Task: estimate the r²SCAN + T-matrix and Boltzmann transport result for interstitial Mg in monoclinic HfO2 (P21/c) (charge +2, no free-carrier scattering, 1e20 defects/cm³, averaged over directions) (remark: this method missed its lab check on dopants that give free carriers; the defect's scattering is probably a little low; the host's anharmonic force constants fit less well than usual).
Answer: LTC at 300 K with the defect modelled as massless and altering only the interatomic force constants 10.8 W/m-K

Task: estimate the PBEsol (partly with r²SCAN force constants) + T-matrix and Boltzmann transport result for As replacing Zn in zinc-blende ZnSe (charge +1, defect conc. 1E20 cm-3, w/o free-carrier scattering) (remark: the same calculation in r2SCAN missed its lab check on dopants that give free carriers; from a small supercell, whose images affect the defect strongly).
Answer: κ_lat at 300 K with the defects modeled as pure mass disorder 18.1 W/m-K

Q: What does HSE06 (partly with r²SCAN force constants) + T-matrix and Boltzmann transport give for Y replacing In in zinc indium gallium oxide ZnInGaO₄ (R3m) (ordered structure, neutral charge state, defect concentration 1×10²⁰ cm⁻³) (remark: the same calculation in r2SCAN missed its lab check; the real, disordered material conducts heat much less well)?
A: The c-axis lattice thermal conductivity κ_L at 300 K is 17.5 W/m-K.

Q: What does HSE06 (partly with r²SCAN force constants) + T-matrix and Boltzmann transport give for a Co interstitial in 4H-SiC (4H, Q = +1, 2 unpaired e⁻, carrier–phonon scattering omitted, 1e20 cm⁻³ defects) (remark: the same calculation in r2SCAN missed its lab check on dopants that give free carriers; the defect's scattering is probably a little low; leaves out scattering by the defect's spin or reorientation)?
A: The in-plane (⊥ c) lattice thermal conductivity at 300 K is 216 W/m-K and the c-axis lattice thermal conductivity κ_L at 300 K is 188 W/m-K.

Q: What does r²SCAN + T-matrix and Boltzmann transport give for As replacing O in cassiterite (SnO₂) (orientationally averaged, +5 charge state, As displaced on relaxation into an interstitial–vacancy-like pair, without phonon–carrier scattering) (remark: this method missed its lab check on dopants that give free carriers; the defect's scattering is probably a little low; its structure depends on the supercell's size)?
A: The lattice contribution to the thermal conductivity at 300 K with 1 × 10¹⁷ defects per cm³ is 47.0 W/m-K, the lattice thermal conductivity κ_L (300 K, 1e18 defects/cm³) is 46.0 W/m-K, the lattice thermal conductivity (LTC) with 1 × 10^19 defects/cm^3 at T = 300 K is 38.8 W/m-K, the κ_L at 300 K with 1 × 10²⁰ defects/cm³ is 19.8 W/m-K and the k_L (300 K, defect conc. 1e21 cm⁻³) is 6.89 W/m-K.

Task: estimate the HSE06 (partly with r²SCAN force constants) + T-matrix and Boltzmann transport result for Mo replacing In in zinc-blende InAs (F4̄3m) (charge state +1, 2 unpaired electrons, free-carrier scattering neglected, defect concentration 1 × 10²⁰ cm⁻³) (remark: the same calculation in r2SCAN missed its lab check on dopants that give free carriers; leaves out scattering by the defect's spin or reorientation).
Answer: κ_lat at 300 K with the defects modeled as pure mass disorder 26.6 W/m-K

Q: What does PBEsol (partly with r²SCAN force constants) + T-matrix and Boltzmann transport give for a substitutional Co atom in cubic diamond (C) (q = -2, 2S = 3, no scattering by free electrons or holes) (remark: the same calculation in r2SCAN missed its lab check on dopants that give free carriers; leaves out scattering by the defect's spin or reorientation; from a small supercell, whose images affect the defect strongly)?
A: The lattice contribution to the thermal conductivity at 300 K with 1 × 10¹⁷ defects per cm³ is 2290 W/m-K, the lattice thermal conductivity κ_L (300 K, 1e18 defects/cm³) is 2140 W/m-K, the lattice thermal conductivity (LTC) with 1 × 10^19 defects/cm^3 at T = 300 K is 1510 W/m-K and the κ_L at 300 K with 1 × 10²⁰ defects/cm³ is 579 W/m-K.

Q: What does PBEsol (partly with r²SCAN force constants) + T-matrix and Boltzmann transport give for La on Al's site in AlSb (F-43m) (neutral, La relaxed off the site, like an interstitial beside a vacancy, 1e20 defects/cm³) (remark: the same calculation in r2SCAN missed its lab check)?
A: The lattice thermal conductivity at 300 K with a boundary scattering length of 20 nm is 2.93 W/m-K, the lattice thermal conductivity at 300 K with a boundary scattering length of 100 nm is 4.73 W/m-K and the lattice thermal conductivity at 300 K with a boundary scattering length of 1000 nm is 7.18 W/m-K.

Q: What does PBEsol (partly with r²SCAN force constants) + T-matrix and Boltzmann transport give for B replacing Ga in alpha-Ga₂O₃ (R3̄c) (off-centre B configuration, q = +4, n_def = 1 × 10^20 cm^-3, phonon–electron scattering omitted, directional avg.) (remark: the same calculation in r2SCAN missed its lab check on dopants that give free carriers; the defect's scattering is probably a little low; rough, as an atom is too loosely held to be harmonic)?
A: The lattice thermal conductivity at 300 K with a boundary scattering length of 20 nm is 4.46 W/m-K, the lattice thermal conductivity at 300 K with a boundary scattering length of 100 nm is 5.85 W/m-K and the lattice thermal conductivity at 300 K with a boundary scattering length of 1000 nm is 7.46 W/m-K.

Task: estimate the r²SCAN + T-matrix and Boltzmann transport result for Fe replacing B in BN (F4̄3m) (q = -1, 2S = 4, no scattering by free electrons or holes) (remark: this method missed its lab check on dopants that give free carriers; the defect's scattering is probably a little low; leaves out scattering by the defect's spin or reorientation).
Answer: lattice contribution to the thermal conductivity at 300 K with 1 × 10¹⁷ defects per cm³ 811 W/m-K, lattice thermal conductivity κ_L (300 K, 1e18 defects/cm³) 783 W/m-K, lattice thermal conductivity (LTC) with 1 × 10^19 defects/cm^3 at T = 300 K 646 W/m-K, κ_L at 300 K with 1 × 10²⁰ defects/cm³ 332 W/m-K and k_L (300 K, defect conc. 1e21 cm⁻³) 104 W/m-K

Q: What does r²SCAN + T-matrix and Boltzmann transport give for interstitial C in zinc-blende InP (F-43m) (charge +2, no free-carrier scattering) (remark: this method missed its lab check on dopants that give free carriers; the defect's scattering is probably a little low; rough, as it's largely extrapolated to long waves)?
A: The k_L (300 K, defect conc. 1e21 cm⁻³) is 5.33 W/m-K.

Task: estimate the HSE06 (partly with r²SCAN force constants) + T-matrix and Boltzmann transport result for La replacing Al in zinc-blende AlP (charge state 0, 1×10²⁰ defects per cm³) (remark: the same calculation in r2SCAN missed its lab check; from a small supercell, whose images affect the defect strongly).
Answer: lattice thermal conductivity at 300 K with a boundary scattering length of 20 nm 10.8 W/m-K, lattice thermal conductivity at 300 K with a boundary scattering length of 100 nm 20.8 W/m-K and lattice thermal conductivity at 300 K with a boundary scattering length of 1000 nm 29.8 W/m-K

Q: What does r²SCAN + T-matrix and Boltzmann transport give for Re replacing Mg in B1 MgO (q = +2, 2S = 3, no scattering by free electrons or holes) (remark: this method missed its lab check on dopants that give free carriers; the defect's scattering is probably a little low; leaves out scattering by the defect's spin or reorientation)?
A: The lattice contribution to the thermal conductivity at 300 K with 1 × 10¹⁷ defects per cm³ is 53.7 W/m-K, the lattice thermal conductivity κ_L (300 K, 1e18 defects/cm³) is 53.4 W/m-K, the lattice thermal conductivity (LTC) with 1 × 10^19 defects/cm^3 at T = 300 K is 50.3 W/m-K, the κ_L at 300 K with 1 × 10²⁰ defects/cm³ is 35.9 W/m-K and the k_L (300 K, defect conc. 1e21 cm⁻³) is 13.4 W/m-K.

Task: estimate the r²SCAN + T-matrix and Boltzmann transport result for Co replacing Zn in B4 ZnO (charge q = 0, 2S = 3, direction-averaged) (remark: this method missed its lab check; leaves out scattering by the defect's spin or reorientation; the change in the bonds probably reaches beyond the atoms calculated).
Answer: lattice contribution to the thermal conductivity at 300 K with 1 × 10¹⁷ defects per cm³ 48.1 W/m-K, lattice thermal conductivity κ_L (300 K, 1e18 defects/cm³) 48.1 W/m-K, lattice thermal conductivity (LTC) with 1 × 10^19 defects/cm^3 at T = 300 K 48.1 W/m-K, κ_L at 300 K with 1 × 10²⁰ defects/cm³ 47.7 W/m-K and k_L (300 K, defect conc. 1e21 cm⁻³) 44.4 W/m-K

Task: estimate the HSE06 (partly with r²SCAN force constants) + T-matrix and Boltzmann transport result for H replacing O in corundum (Al₂O₃) (charge state -2, 1 unpaired electron, off-center H, resembling a vacancy-interstitial pair, phonon-carrier scattering neglected, defect concentration 1×10²⁰ cm⁻³, directionally averaged) (remark: the same calculation in r2SCAN missed its lab check on dopants that give free carriers; the defect's scattering is probably a little low; leaves out scattering by the defect's spin or reorientation).
Answer: LTC at 300 K with the defect modelled solely by changes in interatomic force constants 23.9 W/m-K

Q: What does PBEsol (partly with r²SCAN force constants) + T-matrix and Boltzmann transport give for Ru replacing In in cubic In₂O₃ (site In (S₆), q = +2, 3 unpaired electrons, free-carrier scattering off) (remark: the same calculation in r2SCAN missed its lab check on dopants that give free carriers; the defect's scattering is probably a little low; leaves out scattering by the defect's spin or reorientation; the change in the bonds probably reaches beyond the atoms calculated)?
A: The lattice contribution to the thermal conductivity at 300 K with 1 × 10¹⁷ defects per cm³ is 12.8 W/m-K, the lattice thermal conductivity κ_L (300 K, 1e18 defects/cm³) is 12.8 W/m-K, the lattice thermal conductivity (LTC) with 1 × 10^19 defects/cm^3 at T = 300 K is 12.7 W/m-K, the κ_L at 300 K with 1 × 10²⁰ defects/cm³ is 11.8 W/m-K and the k_L (300 K, defect conc. 1e21 cm⁻³) is 8.49 W/m-K.

Q: What does r²SCAN + T-matrix and Boltzmann transport give for a H interstitial in rutile GeO₂ (P4₂/mnm) (+1 charge state, excluding phonon scattering by free carriers, isotropic average) (remark: this method missed its lab check on dopants that give free carriers; the defect's scattering is probably a little low)?
A: The lattice contribution to the thermal conductivity at 300 K with 1 × 10¹⁷ defects per cm³ is 53.5 W/m-K, the lattice thermal conductivity κ_L (300 K, 1e18 defects/cm³) is 53.5 W/m-K, the lattice thermal conductivity (LTC) with 1 × 10^19 defects/cm^3 at T = 300 K is 53.0 W/m-K, the κ_L at 300 K with 1 × 10²⁰ defects/cm³ is 49.1 W/m-K and the k_L (300 K, defect conc. 1e21 cm⁻³) is 32.7 W/m-K.

Task: estimate the r²SCAN + T-matrix and Boltzmann transport result for H replacing N in β-Si₃N₄ (2c N site (threefold axis), q = -2, H off-site like an interstitial next to a vacancy, no free-carrier scattering, direction-averaged) (remark: this method missed its lab check on dopants that give free carriers; the defect's scattering is probably a little low; this method makes the pure crystal's conductivity far too high).
Answer: lattice contribution to the thermal conductivity at 300 K with 1 × 10¹⁷ defects per cm³ 205 W/m-K, lattice thermal conductivity κ_L (300 K, 1e18 defects/cm³) 201 W/m-K, lattice thermal conductivity (LTC) with 1 × 10^19 defects/cm^3 at T = 300 K 177 W/m-K, κ_L at 300 K with 1 × 10²⁰ defects/cm³ 97.8 W/m-K and k_L (300 K, defect conc. 1e21 cm⁻³) 35.2 W/m-K